Computed values

At the DFT-r2SCAN level, a (11-21) slab of AsSn₂Ti₆ in P-62m (remark: on the TiSn side of (11−21), with the saddle 0.81 eV below the gas) shows an Ea(H₂O(g) dissociative adsorption, r2SCAN) of 0.00 eV.

According to DFT-r2SCAN, a (10-12) slab of C₂NZr₃ in P-3m1 (remark: on (10−12), with the saddle 0.52 eV below the gas) has an Ea(H₂O(g) dissociative adsorption, r2SCAN) of 0.00 eV.

According to DFT-r2SCAN, a (011) slab of Cu₆Dy₃Sn₅ in Immm (remark: on the DyCuSn side of (011), with the saddle 0.41 eV below the gas) has an Ea(H₂O(g) dissociative adsorption, r2SCAN) of 0.00 eV.

According to DFT-r2SCAN, a (131) slab of IrMn₂ in Cmcm (remark: on (131), with the saddle 0.03 eV below the gas) has an Ea(H₂O(g) dissociative adsorption, r2SCAN) of 0.00 eV.

According to DFT-r2SCAN, a (102) slab of Pd₄Se in P-42₁c (remark: on (102), next to Pd) has an Ea(H₂O(g) dissociative adsorption, r2SCAN) of 0.60 eV, an energy barrier for H₂O dissociation from the molecularly adsorbed state (r²SCAN) of 1.22 eV, an ETS(H₂O dissociation, r²SCAN) of 0.598 eV and an adsorption energy ΔE_ads of H₂O dissociated into neighboring fragments, calculated with r2SCAN of -0.12 eV.

At the DFT-r2SCAN level, a (010) slab of B₃CoTi in Cmcm (remark: on (010), O next to Co, H to B) shows an Ea(H₂O(g) dissociative adsorption, r2SCAN) of 0.40 eV, an energy barrier for H₂O dissociation from the molecularly adsorbed state (r²SCAN) of 1.08 eV and an ETS(H₂O dissociation, r²SCAN) of 0.4 eV.

At the DFT-r2SCAN level, a (0001) slab of AlCTi₂ MAX phase (remark: on the Al side of (0001), with the saddle 0.07 eV below the gas) shows an Ea(H₂O(g) dissociative adsorption, r2SCAN) of 0.00 eV.

At the DFT-r2SCAN level, the (001) surface of Hf4C3 in C2/m (remark: on (001), with the saddle 1.03 eV below the gas) shows an Ea(H₂O(g) dissociative adsorption, r2SCAN) of 0.00 eV.

According to DFT-r2SCAN, a (-212) slab of N₈Zr₇ in P-1 (remark: on (−212), with the saddle 0.83 eV below the gas) has an Ea(H₂O(g) dissociative adsorption, r2SCAN) of 0.00 eV.

According to DFT-r2SCAN, a (010) slab of ZrSi2-type Ge₂Ti (remark: on the Ti side of (010), O next to Ti, H to Ge and Ti) has an Ea(H₂O(g) dissociative adsorption, r2SCAN) of 0.14 eV, an energy barrier for H₂O dissociation from the molecularly adsorbed state (r²SCAN) of 0.88 eV and an ETS(H₂O dissociation, r²SCAN) of 0.141 eV.

According to DFT-r2SCAN, a (110) slab of HfRu₂Zr in Fm-3m (remark: on (110), with the saddle 0.60 eV below the gas) has an Ea(H₂O(g) dissociative adsorption, r2SCAN) of 0.00 eV.

According to DFT-r2SCAN, the (130) surface of Zr3GeN in Cmcm (remark: on (130), with the saddle 0.65 eV below the gas) has an Ea(H₂O(g) dissociative adsorption, r2SCAN) of 0.00 eV.